Cl6SnZr (R-3), ε_[0001] = -0.8%, uniaxial
functional: DFT-r2SCAN
minimum optical phonon frequency ω_min at the Γ point (imaginary modes negative): 42.24 cm^-1

NbIrCo (P63/mmc), +3.6% uniaxial strain along [11-20]
functional: DFT-r2SCAN
average strain perpendicular to the loading direction: -0.975 %

CSi2W2Y (P4/mmm)
functional: DFT-r2SCAN
mean density of states in a window of roughly ±0.2 eV centred on E_F: 0.377 states/eV per atom
intraband plasma frequency ω_p (isotropic average): 4.324 eV
intraband plasma energy for polarisation parallel to the basal plane: 4.518 eV
intraband plasma energy for polarisation parallel to the c axis: 3.906 eV
(ρλ)_avg over directions: 14.79 10⁻¹⁶ Ω m²
in-plane ρλ product: 13.72 10⁻¹⁶ Ω m²

F6HgPb (R-3)
functional: DFT-PBEsol
minimum optical phonon frequency ω_min at the Γ point (imaginary modes negative): 74.57 cm^-1

AgBa2N (R3m)
functional: DFT-PBEsol
minimum optical phonon frequency ω_min at the Γ point (imaginary modes negative): 54.49 cm^-1

ScTiN (P-6m2)
functional: DFT-r2SCAN
volumetric mass density: 4.252 g/cc
mean nearest-neighbour distance: 2.303 Å
length of lattice vector a: 3.062 Å
c-axis length: 10.28 Å
d_avg (Ti site to first-shell neighbours): 2.809 Å

AlInO3 (R3m), ε_[11-20] = +1%, uniaxial
functional: PET-OMAD-S (machine-learned potential)
average lattice thermal conductivity at 300 K: 24.25 W m-1 K-1
lattice thermal conductivity perpendicular to the c axis at 300 K: 26.09 W m-1 K-1
κ_L along the c axis at 300 K: 20.56 W m-1 K-1
mean κ_lat of the monoisotopic crystal at T = 300 K: 24.29 W m-1 K-1

Ga2In (Fd-3m)
functional: r²SCAN+D3(BJ)
mean density of states in a window of roughly ±0.2 eV centred on E_F: 0.403 states/eV per atom

CsI3Mg (P63/mmc)
functional: DFT-HSE06
calculated E_gap: 4.33 eV
observed: band gap 4.8 eV (CsNiCl3 type, approximate value)

Cd3ZnS4 (P-43m)
functional: AM05
average volume per atom: 23.3 Å3/atom

Ag2Ba (P6/mmm)
functional: MACE-MPA-0 (machine-learned potential)
C44: 17.25 GPa
VRH Poisson's ratio: 0.283
polycrystalline longitudinal sound velocity: 2.788 km s⁻¹
transverse sound velocity v_t of the polycrystalline aggregate: 1.534 km s⁻¹
θ_D from the mean sound velocity: 162.2 K

InMg5 (R32)
functional: HISS
calculated E_gap: 0.00 eV

RbTaSe2 (P-6m2)
functional: SCAN+rVV10
harmonic average of the effective mass of holes over crystal directions: 0.575 mₑ

Pt3Al (Pm-3m)
functional: rSCAN
calculated E_gap: 0.00 eV

BaLaSn2Zn2 (P-3m1), constrained to the BaSrZn2Sn2 lattice
functional: DFT-HSE06
mean density of states in a window of roughly ±0.2 eV centred on E_F: 0.395 states/eV per atom

Pt2S3Te (P3m1)
functional: r²SCAN+D3(BJ)
minimum optical phonon frequency ω_min at the Γ point (imaginary modes negative): 34.72 cm^-1